Computed values

[PBE0-D3(BJ)//ωB97X-D3(BJ)] gas-phase negative ion formation via e⁻ + YCl₂Br → YClBr + Cl⁻ (remark: not checked against measurements): thermochemical threshold at 0 K = 1.72 eV
[CCSD(T)//ωB97X-D3(BJ)] gas-phase ion-pair dissociation e⁻ + InFCl → InF⁺ + Cl⁻ + e⁻ (remark: not checked against measurements): thermochemical threshold at 0 K = 8.18 eV
[r2SCAN-D4//ωB97X-D3(BJ)] gas-phase dissociative ionization e⁻ + GaMe(NiPr2) → Ga(NiPr2) + CH3⁺ + 2 e⁻ (remark: not checked against measurements): thermochemical threshold at 0 K = 11.16 eV
[ωB97M-V//ωB97X-D3(BJ)] the gas-phase dissociative electron attachment e⁻ + Zr(NCO)(OMe)3 → Zr(NCO)(OMe)2 + OCH3⁻ (remark: not checked against measurements): thermochemical threshold at 0 K = 3.42 eV
[r2SCAN-D4//ωB97X-D3(BJ)] gas-phase dissociative electron attachment e⁻ + AlCl(NHtBu) → AlCl + NHtBu⁻ (remark: not checked against measurements): thermochemical threshold at 0 K = 1.75 eV
[PBE0-D3(BJ)//ωB97X-D3(BJ)] the gas-phase dissociative electron attachment e⁻ + C2H3Cl → C2H3 + Cl⁻, parent molecule: chloroethylene (remark: not checked against measurements): thermochemical threshold at 0 K = 0.51 eV
[ωB97M-V//ωB97X-D3(BJ)] gas-phase dissociative electron attachment e⁻ + Ta(SiMe3)F4 → Ta(SiMe3)F3 + F⁻ (remark: not checked against measurements): thermochemical threshold at 0 K = 2.75 eV
[B2GP-PLYP-D3(BJ)//ωB97X-D3(BJ)] gas-phase electron-impact dissociative ionization e + IrH(CO)₃ → Ir(CO)₃⁺ + H + 2e (remark: not checked against measurements): thermochemical threshold at 0 K = 11.05 eV
[PBE0-D3(BJ)//ωB97X-D3(BJ)] gas-phase dissociative ionization e⁻ + BMe2(OMe) → BMe2⁺ + OCH3 + 2 e⁻ (remark: not checked against measurements): thermochemical threshold at 0 K = 11.66 eV
[PBE0-D3(BJ)//ωB97X-D3(BJ)] gas-phase electron-impact dissociative ionization e + WF₃Cl₂ → WF₃Cl⁺ + Cl + 2e (remark: not checked against measurements): thermochemical threshold at 0 K = 11.90 eV
[CCSD(T)//ωB97X-D3(BJ)] gas-phase electron-impact dissociative ionization e + SnCl₃Br → SnCl₂Br⁺ + Cl + 2e (remark: not checked against measurements): thermochemical threshold at 0 K = 12.05 eV
[ωB97M-V//ωB97X-D3(BJ)] electron-induced loss of a singly charged chlorine cation from gas-phase AlCl₂(NSi₂H₆) leaving neutral AlCl(NSi₂H₆) and 2 free electrons (remark: not checked against measurements): thermochemical threshold at 0 K = 18.11 eV
[B2GP-PLYP-D3(BJ)//ωB97X-D3(BJ)] gas-phase DEA reaction WH₂F₃ + e⁻ → WHF₃⁻ + H (remark: not checked against measurements; a ground state's spin is unsure): thermochemical threshold at 0 K = 0.66 eV
[r2SCAN-D4//ωB97X-D3(BJ)] gas-phase ion-pair formation e⁻ + GeCl3(OPh) → GeCl3⁻ + OPh⁺ + e⁻ (remark: not checked against measurements): thermochemical threshold at 0 K = 7.63 eV
[r2SCAN-D4//ωB97X-D3(BJ)] the gas-phase dissociative ionization e⁻ + SiI(NMe2)3 → SiI(NMe2)2⁺ + NMe2 + 2 e⁻ (remark: not checked against measurements): thermochemical threshold at 0 K = 9.56 eV
[r2SCAN-D4//ωB97X-D3(BJ)] gas-phase dissociative ionization e⁻ + 2-C4F8 → CF3CFCF⁺ (rearranged) + CF3 + 2 e⁻, parent molecule: (E)-octafluoro-2-butene: thermochemical threshold at 0 K = 11.37 eV
[CCSD(T)//ωB97X-D3(BJ)] gas-phase DEA reaction Al(CF₃)Cl + e⁻ → Al(CF₃)⁻ + Cl (remark: not checked against measurements): thermochemical threshold at 0 K = 2.65 eV
[r2SCAN-D4//ωB97X-D3(BJ)] gas-phase negative ion formation via e⁻ + AlHI₂ → AlHI + I⁻ (remark: not checked against measurements): thermochemical threshold at 0 K = 0.39 eV
[B2GP-PLYP-D3(BJ)//ωB97X-D3(BJ)] gas-phase DI process e⁻ + BH(CO) → 2e⁻ + BH⁺ + CO (remark: not checked against measurements): thermochemical threshold at 0 K = 11.52 eV
[ωB97M-V//ωB97X-D3(BJ)] ion-pair process e⁻ + W(CO)₃(NH₃) → [W(CO)₂(NH₃)]⁻ + [CO]⁺ + e⁻ (gas phase) (remark: not checked against measurements): thermochemical threshold at 0 K = 16.25 eV
[ωB97M-V//ωB97X-D3(BJ)] the gas-phase dissociative ionization e⁻ + H2CS → HCS⁺ + H + 2 e⁻ (remark: not checked against measurements): thermochemical threshold at 0 K = 11.49 eV
[CCSD(T)//ωB97X-D3(BJ)] gas-phase DEA reaction TiHCl + e⁻ → TiH⁻ + Cl (remark: not checked against measurements): thermochemical threshold at 0 K = 4.18 eV
[PBE0-D3(BJ)//ωB97X-D3(BJ)] gas-phase DEA reaction GaHBr₂ + e⁻ → GaBr₂⁻ + H (remark: not checked against measurements): thermochemical threshold at 0 K = -0.01 eV
[r2SCAN-D4//ωB97X-D3(BJ)] gas-phase DEA reaction CClI₃ + e⁻ → CI₃⁻ + Cl (remark: not checked against measurements): thermochemical threshold at 0 K = 0.19 eV